a free-standing (011) film of 8 cation layers cut from monoclinic (P21/c) Hf0.5Zr0.5O2 (Hf and Zr in alternate planes, with 2 H2O taken up on each face per 38 Å² cell) was studied in one-shot HSE06 on r2SCAN+rVV10 orbitals and geometries (remark: not checked against measurements; sensitive to the arrangement of H; the k-mesh can miss a band edge), where its higher of the two faces' vacuum levels minus the valence band edge energy equals 7.60 eV, its surface ionization potential on the side where the vacuum level lies lower equals 7.48 eV, its depth of the conduction band minimum below the higher of the two surface vacuum levels equals 2.02 eV, its electron affinity of the surface with the lower vacuum level equals 1.89 eV and its computed energy gap (counting any surface states) equals 5.58 eV.

The reaction SiH4(g) → SiH3* + H* (dissociative adsorption) at neighbouring atoms of two dimers in one row (bare Si and bare Si) on hydrogen-passivated (2×1) reconstruction of the silicon (001) surface, outside the reaction site (surface cell area 2.36 nm²) was studied in RPBE//r2SCAN+rVV10 (remark: not checked against measurements), where its reactant adsorption energy (negative if bound) equals 0.11 eV and its reaction energy from separated reactants to product equals -2.08 eV.

Co on Al's site in alpha-Al2O3 [R-3c] (neutral, 1e20 defects/cm³) was studied in r2SCAN + T-matrix and Boltzmann transport (remark: this method missed its lab check), where its mode-averaged phonon scattering rate at 2 THz due solely to defect-induced mass disorder equals 0.11 ns⁻¹, its mode-averaged phonon scattering rate at 3 THz due solely to defect-induced mass disorder equals 0.69 ns⁻¹, its mode-averaged phonon scattering rate at 4 THz due solely to defect-induced mass disorder equals 3.1 ns⁻¹, its mode-averaged phonon scattering rate at 6 THz due solely to defect-induced mass disorder equals 54 ns⁻¹, its mode-averaged phonon scattering rate at 8 THz due solely to defect-induced mass disorder equals 78 ns⁻¹ and its mode-averaged phonon scattering rate at 12 THz due solely to defect-induced mass disorder equals 35 ns⁻¹.

A C atom (bonded to H, 2 C and Zr; one of 5 alike) of intact adsorbed ZrCp(NMe2)3 on non-crystalline InGaZnO4 carrying 6.9 OH per nm² of surface (coverage = 0.86/nm2) was studied in r2SCAN ΔSCF on r2SCAN+rVV10 geometries (remark: its lab check passed, but had no case like this; one small patch, and a learned potential made the glass; the surface is metastable, as it has a lower form; at best metastable, as a reacted form is lower), where its carbon 1s ionisation energy referred to the adsorbate-free surface's vacuum level after calibration against a single measured line equals 290.04 eV.

SiCl4 on the bare (110) surface of rutile GeO2 (molecular adsorbate, areal density 0.93 nm⁻²) was studied in rev-vdW-DF2//r2SCAN+rVV10 (remark: not checked against measurements; depends on the slab's thickness; at best metastable, as a reacted form is lower in r2SCAN+rVV10), where its adsorption energy E_ads (negative = exothermic) equals -0.58 eV.

the elementary step CH3CH(CH2)NCHCNCCH2* → CH3CH(CH2)NCHCNC* + CH2* on Ni-terminated δ-phase Ni2Si(100) (b < a < c setting) was studied in optB88-vdW//rev-vdW-DF2 (remark: not checked against measurements), where its ΔEr (each adsorbed species calculated separately) equals 0.38 eV.

Within rev-vdW-DF2, CH2CCHCCH2 adsorbed on Ni/Si-terminated NiSi(111) is found to have a Bader charge on the adsorbate (net) of -2.92 e, an adsorption-induced work function shift Δφ for a surface area of 1.16 nm² per adsorbate of -0.60 eV and a wavenumber of the stiffest harmonic adsorbate mode of 2984 1/cm.

Within scalar-relativistic r2SCAN, a two-atom system of uncharged Y and Bi in free space (lowest unrestricted SCF solution located) is found to have a mean-square total spin ⟨S²⟩ at a distance of 0.8 Å of 2.00, a mean-square total spin ⟨S²⟩ at a distance of 0.9 Å of 2.00, a mean-square total spin ⟨S²⟩ at a distance of 1 Å of 2.00, a mean-square total spin ⟨S²⟩ at a distance of 1.1 Å of 2.01, a mean-square total spin ⟨S²⟩ at a distance of 1.2 Å of 2.01 and a mean-square total spin ⟨S²⟩ at a distance of 1.3 Å of 2.01.

Within rev-vdW-DF2, HCl* dissociation to Cl* and H* on the Ir(111) surface is found to have a transition-state Cl–H bond length for the bond being broken of 1.37 angstrom, an imaginary frequency of the transition state (magnitude, rigid slab) of 114 1/cm, a q_Bader(ads) at the TS of 0.02 e and a ZPE correction to the forward barrier of -0.05 eV.

gas-phase abstraction from RuCl2(CO)3 by atomic hydrogen to form RuCl(CO)3 and HCl was studied in ωB97X-D3(BJ), where its first reactant's reacting Ru–Cl bond length equals 2.31 angstrom, its MBO of the reacting Ru–Cl bond in reactant 1 equals 0.95 and its Hirshfeld charge of Ru in the first reactant equals 0.39 e.

Within r2SCAN+rVV10, one Ne atom in CH2-bridged OSG (SiCOH) with CH2 at 25% of the bridging sites (modeled as Si32C16O48H32) (lowest-energy site in one cell, centered 2.33 Å from the nearest atom of the pristine glass, shortest contact Ne–H 2.45 Å) (remark: not checked against measurements; the glass is a bond-switching model) is found to have an incorporation energy relative to the isolated gas species (negative if bound) of -0.13 eV and a solution-energy zero-point correction ΔE_ZPE of 0.01 eV.

The reaction H* + H* → H2(g) (recombinative desorption) at neighbouring atoms of two dimers in one row (Ge-H and Ge-H) on H-covered Si(001)-2×1, with its top layer of Ge (surface cell area 2.36 nm²) was studied in r2SCAN+rVV10 (remark: this method missed its lab check on barriers), where its Ea equals 1.70 eV, its backward barrier from the adsorbed products equals 0.02 eV and its ΔE‡_overall, largest rise from any state to a subsequent one, desorption step included equals 1.73 eV.

The reaction [C2H3O2]H* + HfCl4 → [C2H3O2]HfCl3* + HCl at a full inhibitor layer of acetic acid (bound by AcOH + OH* → C2H3O2* + H2O; 3.9 per nm²) on amorphous Ta2O5 with 4.7 OH per nm² (1.27 nm² cell) was studied in r2SCAN+rVV10 (remark: not checked against measurements; one patch of a glass that a learned potential made; the slab has a lower form), where its energy change of reaction from isolated reactants to adsorbed products equals -0.78 eV and its overall reaction energy, separated reactants to separated products equals -0.46 eV.

Y-doped zinc-blende GaN (4.17% of cations replaced) (fully relaxed, single Ga46Y2N48 SQS) was studied in r2SCAN+rVV10 (remark: not checked against measurements), where its a-axis lattice parameter equals 4.521 angstrom.

Within r2SCAN+rVV10, a shorted capacitor of tetragonal (P4mm) PbTiO3 (001) between Pt(001) electrodes (17 cation planes thick, ending in TiO2, fcc Pt strained to fit the film, abrupt single-domain model, with Sn in place of all the outermost cations at its top interface, polarized toward the top interface, planes counted from the interface that the polarization points away from) (remark: not checked against measurements) is found to have a DOS(EF) of cation plane 13 of 0.0039 per eV per cation, a DOS(EF) of cation plane 14 of 0.057 per eV per cation, a DOS(EF) of cation plane 15 of 0.012 per eV per cation, a DOS(EF) of cation plane 16 of 0.12 per eV per cation and a DOS(EF) of cation plane 17 of 0.069 per eV per cation.

Within PBE0-D3(BJ), the gas-phase reaction In(iPr-fmd)3 + NH3 → In(NH2)(iPr-fmd)2 + HiPr-fmd (iPr-fmd: N,N'-diisopropylformamidinato) (remark: not checked against measurements) is found to have an enthalpy of reaction at 298 K of 78.8 kJ mol⁻¹ and a ΔS(298 K, 1 bar) for the reaction of 95 J/(mol K).